First-principles data

GW (G0W0@PBE) gives monoclinic C4H6O2 (P21/c) (under 3 GPa pressure) a calculated lowest direct band-gap energy E_dir of 8.258 eV.
HSE12 predicts that cubic Mo (molybdenum) (Fd-3m) has a density of states within about 0.2 eV of the Fermi energy of 0.661 states/eV per atom.
vdW-DF3-opt1 gives trigonal TaHf2S5Te (P3m1) a density of states within about 0.2 eV of the Fermi energy of 0.367 states/eV per atom.
GGA-PBEsol predicts that monoclinic MnNb2Se4 (C2/m) (spin-unpolarized) has a length of lattice vector a of 13.14 Å, a b of 3.374 Å, a lattice parameter c of 6.205 Å, a density ρ of 7.470 g/cc and a mean nearest-neighbour distance of 2.457 Å.
GGA-PBEsol gives monoclinic ordered SrNi2Mg1.5Zn1.5 (P2/m) a density of states within about 0.4 eV of the Fermi energy of 0.526 states/eV per atom, an isotropic shear modulus μ (Hill approximation) of 35.03 GPa, an E_VRH of 89.65 GPa, a relative energy E_rel (reference: Cmmm ordering) of -21.27 meV atom⁻¹, a Poisson's ratio (Voigt–Reuss–Hill average) of 0.280 and a polycrystalline longitudinal sound velocity of 4.669 km s⁻¹.
r2SCAN+D3(BJ) gives trigonal Sn3S4Te2 (P3m1) (lattice parameters set to Mo3S4Te2 values) a density of states within about 0.2 eV of the Fermi energy of 0.275 states/eV per atom.
HSE12 predicts that monoclinic Pt2SnNbS8 (C2/m) has a calculated band gap of 0.00 eV.
r2SCAN meta-GGA predicts that tetragonal ordered AlAs0.75Sb0.25 (P-4m2) has an elastic tensor component C13 of 51.38 GPa, an elastic tensor component C33 of 106.9 GPa, an elastic tensor component C44 of 52.49 GPa, a Poisson's ratio (Voigt–Reuss–Hill average) of 0.255, a hardness (Vickers, empirical estimate) of 6.219 GPa and a polycrystalline longitudinal sound velocity of 5.692 km s⁻¹.
GGA-PBEsol gives monoclinic AgScCa2Te4 (P2/m) a formation energy from the elements of -1.13 eV atom⁻¹.
rev-vdW-DF2 predicts that monoclinic Pd4Te3SeCl8 (Cm) has a mean atomic volume of 23.2 Å^3/atom.
SevenNet-l3i5 (machine-learned potential) gives Ni9AuPb2 (P4/mmm) an elastic tensor component C44 of 71.31 GPa, a Poisson's ratio (Voigt–Reuss–Hill average) of 0.338, a polycrystalline longitudinal sound velocity of 4.398 km s⁻¹, a transverse wave speed cT in a polycrystalline solid of 2.177 km s⁻¹ and an elastic-constant Debye temperature TD of 306.5 K.
LAK predicts that Mg4MnCd3S4Te4 (Cm) (+3% uniaxial strain along [010]) has a calculated band gap of 2.12 eV.